DFT results

| crystal | space group | case | theory | result |
|---|---|---|---|---|
| CaAsPN4 | Cc | - | r2SCAN | unit cell dimension a 7.139 angstrom; lattice constant b 11.90 angstrom; unit-cell edge length c 5.368 angstrom; mass density 3.794 g/cm^3; average nearest-neighbor distance 1.776 angstrom; interaxial angle β in the conventional cell 129.1 deg |
| Zn2HfGe | P4/mmm | - | r2SCAN | unit cell dimension a 3.934 angstrom; unit-cell edge length c 4.153 angstrom; mass density 9.865 g/cm^3; average nearest-neighbor distance 2.782 angstrom |
| Zn2Pb3Se5 | R3m | - | r2SCAN+rVV10 | unit cell dimension a 4.145 angstrom; unit-cell edge length c 54.66 angstrom; mass density 7.028 g/cm^3; average nearest-neighbor distance 2.627 angstrom; distance from lead to the closest atom in its first coordination shell 2.853 angstrom; distance from lead to the furthest atom in its first coordination sphere 2.881 angstrom |
| In2Ga2S5Se | C2 | -1.5% uniaxial strain along [100] | HSE06 | unit cell dimension a 11.00 angstrom; lattice constant b 6.483 angstrom; unit-cell edge length c 6.885 angstrom; mass density 4.912 g/cm^3; average nearest-neighbor distance 2.473 angstrom; distance from indium to the closest atom in its first coordination shell 2.511 angstrom |
| VCa2O4 | Fd-3m | - | r2SCAN | unit cell dimension a 9.037 angstrom; mass density 3.512 g/cm^3; average nearest-neighbor distance 1.971 angstrom; avg. distance from Ca to its 6 NNs 2.338 angstrom |
| Mg4Te3O | P-43m | - | HSE06 | unit cell dimension a 5.941 angstrom; mass density 3.927 g/cm^3; average nearest-neighbor distance 2.339 angstrom |
| Lu2MgGeO6 | R3 | biaxially strained by +1.2% in the (0001) plane | r2SCAN | unit cell dimension a 5.393 angstrom; unit-cell edge length c 13.38 angstrom; mass density 8.025 g/cm^3; average nearest-neighbor distance 1.982 angstrom; distance from oxygen to the closest atom in its first coordination shell 1.889 angstrom; distance from oxygen to the furthest atom in its first coordination sphere 2.314 angstrom |
| LaBa5 | P4/mmm | - | r2SCAN | unit cell dimension a 4.811 angstrom; unit-cell edge length c 15.26 angstrom; mass density 3.882 g/cm^3; average nearest-neighbor distance 4.200 angstrom; avg. distance from La to its 8 NNs 4.061 angstrom |
| AuIr2Ta | Immm | - | r2SCAN | unit cell dimension a 4.047 angstrom; lattice constant b 4.050 angstrom; unit-cell edge length c 7.616 angstrom; mass density 20.28 g/cm^3; average nearest-neighbor distance 2.778 angstrom; avg. distance from Au to its 12 NNs 2.807 angstrom |
| RhMo2Ta3 | P4/mmm | - | r2SCAN | unit cell dimension a 3.216 angstrom; unit-cell edge length c 9.530 angstrom; mass density 14.11 g/cm^3; average nearest-neighbor distance 2.753 angstrom |
| MoLi3O3F3 | R3 | - | HSE06 | unit cell dimension a 5.061 angstrom; unit-cell edge length c 13.94 angstrom; mass density 3.572 g/cm^3; average nearest-neighbor distance 1.882 angstrom |
| Zn4MgSeTe4 | Imm2 | - | r2SCAN | unit cell dimension a 4.308 angstrom; lattice constant b 4.310 angstrom; unit-cell edge length c 30.50 angstrom; mass density 5.132 g/cm^3; average nearest-neighbor distance 2.617 angstrom; distance from zinc to the closest atom in its first coordination shell 2.519 angstrom |